YZnGaO4 (space group R3m), biaxial ε∥ = +1.6%, (10-10) plane by DFT-PBEsol → conduction-band effective mass 0.33 m0